Simulation summary

Q: What does GGA-PBEsol give for one-dimensional long-period superstructure PdCu3 [P4/mmm, #123] (+3.6% [001]/[100] shear strain)?
A: The density of states within about 0.4 eV of the Fermi level is 0.303 states/eV per atom, the energy relative to the unstrained cell is 4.760 meV/atom and the shear stress is 3.447 GPa.